| compound | symmetry | system | theory | calculated band gap [eV] |
|---|---|---|---|---|
| Al₂AsSb | P3m1, trigonal | (0001) biaxial strain, ε = -2% | GGA-PBEsol | 0.38 |